{"compound": "SiOCH model surface of methylated a-SiO2 (2.8 Si-CH3/nm², 1.4 OH/nm²)", "system": "reaction OH* + Hthd → thd* + H2O (Hthd = 2,2,6,6-tetramethyl-3,5-heptanedione (enol)), at a gas pressure of 10 Pa, in a 1.45 nm² simulation cell", "method": "transition-state theory on ωB97M-V//r2SCAN+rVV10", "remark": "r2SCAN+rVV10 missed its lab check on sticking probabilities; a higher saddle may lie on the way; one patch of a glass that a learned potential made; the slab may have a lower form", "Arrhenius activation energy for reaction from the adsorbed state (250 °C) [eV]": 1.82, "decadic logarithm of the rate coefficient in s⁻¹ for reaction out of the adsorbed state at 250 °C": -5.8, "log10 of the reactive uptake coefficient at 250 °C": -14.6}